DFT results

[PW91] orthorhombic CaGa (Cmcm, orthorhombic): mean density of states in a window of roughly ±0.2 eV centred on EF = 0.466 states/eV per atom